| Formula | Symmetry | Method | Stiffness matrix element C44 [GPa] | Poisson's ratio ν_H in the Hill approximation | Isotropic aggregate V_P [km s⁻¹] | Aggregate shear-wave velocity V_S [km s⁻¹] | Elastic Debye temperature θ_D [K] |
|---|---|---|---|---|---|---|---|
| Sc2GaAlO6 | R3 | MACE-MPA-0 (machine-learned potential) | 77.98 | 0.296 | 8.228 | 4.428 | 668.9 |